## Rb4BeAs2 (rubidium beryllium arsenide) (No. 166)
r2SCAN+D3(BJ) results
mean electron effective mass: 0.29 m_e

## Al6P5As (No. 115)
DFT-PBEsol results
mean electron effective mass: 0.31 m_e

## BaTiP2S8 (No. 147)
MGGAC results
mean electron effective mass: 2.17 m_e

## Cu2Au2SnPbO4 (No. 5)
HISS+SOC results
mean electron effective mass: 0.40 m_e

## Sn3Si5 (tin silicide) (No. 121)
vdW-DF3-opt2 results
remark: doubtful
mean electron effective mass: 0.26 m_e

## In2Ge2ScGaS6 (C2)
DFT-PBEsol results
remark: doubtful: the gap is so narrow that the bands may be inverted
mean electron effective mass: 0.54 m_e

## BiSbSe2Te (No. 11)
PBEsol+D3(BJ) results
remark: doubtful: the gap is so narrow that the bands may be inverted
mean electron effective mass: 0.09 m_e

## Mg2V2O7 (C2/m)
DFT-r2SCAN results
remark: doubtful
mean electron effective mass: 2.30 m_e

## ScZnInO4 (scandium zinc indium oxide) (No. 74)
r2SCAN+D3(BJ) results
mean electron effective mass: 0.30 m_e

## In2GaAl2N5 (indium gallium aluminum nitride) (No. 160)
DFT-PBEsol results
mean electron effective mass: 0.12 m_e

## SrAg2GeS2Se2 (No. 5)
TASK results
mean electron effective mass: 0.52 m_e

## MgPb2ZnTe4 (magnesium lead zinc telluride) (No. 160)
r2SCAN+rVV10+SOC results
mean electron effective mass: 0.44 m_e

## HfPtSi (hafnium platinum silicide) (No. 216)
MGGAC results
mean electron effective mass: 0.99 m_e

## Lu2Ti2O7 (lutetium titanium oxide) (No. 12)
DFT-r2SCAN results
remark: doubtful
mean electron effective mass: 2.54 m_e

## OsRuFe2P8 (osmium ruthenium iron phosphide) (No. 12)
DFT-r2SCAN results
mean electron effective mass: 1.33 m_e

## Hg6SeSTe4 (C2)
DFT-PBEsol results
remark: doubtful: two programs disagree under PBEsol
mean electron effective mass: 0.31 m_e

## OsRuAs4 (osmium ruthenium arsenide) (No. 10)
DFT-PBEsol results
remark: doubtful
mean electron effective mass: 0.33 m_e

## AgAlSiSe4 (No. 82)
DFT (LDA) results
mean electron effective mass: 0.21 m_e

## Al5P2AsN2 (No. 119)
mBEEF results
mean electron effective mass: 0.36 m_e

## Cu2ZnGeTeS3 (No. 8)
HISS results
remark: doubtful
mean electron effective mass: 0.20 m_e

## RbLiMgTe2 (rubidium lithium magnesium telluride) (No. 119)
optPBE-vdW results
mean electron effective mass: 0.21 m_e

## InAl4P4Sb (No. 160)
DFT (LDA) results
remark: doubtful: the gap is so narrow that the bands may be inverted
mean electron effective mass: 0.34 m_e

## Sr3BiBr3 (strontium bismuth bromide) (No. 221)
GLLB-SC results
mean electron effective mass: 0.45 m_e

## MgAg2GeO4 (No. 82)
optB88-vdW results
mean electron effective mass: 0.27 m_e